Calculated properties

| formula | space group | system | method | remark | electronic density of states near the Fermi level (within about 0.4 eV) [states/eV per atom] |
|---|---|---|---|---|---|
| YbAl₂Si₂ | P3̄m1 | neutral hydrogen interstitial, 30-atom supercell | r2SCAN+SOC | doubtful: the average over energy may be far from the value at the Fermi level itself, and can even change the other way | 1.926 |